film of magnesium(0001) on rubidium selenide (110), lattice match 3; r²SCAN+rVV10 with HSE06 band edges (remark: this method failed a lab check: a barrier's change between two metals on one substrate); electron Schottky barrier: 0.302 eV; hole Schottky barrier: 2.33 eV
F-43m InAs(110) on Cmcm Ta3N5(001); r²SCAN+rVV10 with HSE06 band edges; ΔEv (InAs relative to Ta₃N₅): 0.862 eV; ΔEc (InAs relative to Ta₃N₅): -1.08 eV
Co4 Rh4 Si1 [I4/mmm]; r2SCAN; highest magnetic moment on any atom: 2.08 μB; volume magnetization μ0M: 1.06 T; magnitude of the spin polarization at the Fermi level: 50 %; FM stabilisation energy against the most favourable competing order: 88 meV per magnetic atom
P4/nmm TaMoN(001) on F-43m TbNiSb(110), fit 3; r²SCAN+rVV10; minimum interfacial distance: 1.90 Å; interface dipole (ID): -0.804 eV